[r2SCAN] Al2Cu [I4/mcm], substitutional Mn-Mn pair on Cu sites, θ phase, supercell of 96 sites, pair separation 2.33 Å versus 2.40 Å between the ideal lattice sites, 4 common host neighbours, antiferromagnetic alignment (remark: not checked against measurements; the functionals find different magnetic states): E_↑↑ − E_current = 0.024 eV